Calculated properties

compound & symmetry & case & theory & result \\
\hline
Sn₅Se₅S & Cm, #8 & - & SOGGA & ΔHf -0.42 eV/atom \\
V₂RuPt₃Si₄ & P4̄m2, #115 & at 15 gigapascals & r2SCAN & N(E) within ~0.2 eV of EF 0.421 states/eV per atom; DOS spin polarization near EF -16.34 %; max. atomic spin moment ms 1.602 μ_B \\